DFT results

PBE+D3(BJ) predicts that a Sn dopant on an Al site in Al1 As1 N2 O1 (#9) (1/6 substitution) (remark: doubtful: it includes the strain energy of another functional's geometry) has an energy of substitution of 5.43 eV. DFT (PBE) gives a Te dopant on an As site in AlAs (aluminum arsenide) (1/16 substitution) an energy of substitution of 1.25 eV. DFT (PBE) gives a P dopant on a Ge site (site 6 of 6) in Ge3 Si2 Sn1 (#8) (1/18 substitution) (remark: doubtful: it includes the strain energy of another functional's geometry) an energy of substitution of 0.53 eV. SevenNet-0 (machine-learned potential) predicts that a Bi dopant on a Si site (site 2 of 5) in C1 Ge4 Si5 (#160) (1/15 substitution) has an energy of substitution of 1.14 eV. DFT-LDA gives Sn substituting for Si in CrSi2 (P6422) (1 in 18) (remark: doubtful: it includes the strain energy of another functional's geometry) an energy of substitution of 2.55 eV. SevenNet-l3i5 (machine-learned potential) predicts that an As dopant on a Ge site in Ge1 Si1 W1 (#12) (1/12 substitution) has an energy of substitution of 0.60 eV. DFT-LDA gives a Te dopant on a Se site (site 2 of 2) in S1 Se1 W1 (#187) (1/16 substitution) (remark: doubtful: it includes the strain energy of another functional's geometry) an energy of substitution of 0.97 eV. DFT (PBEsol) predicts that a Pd dopant on a Pt site in orthorhombic platinum silicide (#62) (1/16 substitution) has an energy of substitution of 0.15 eV.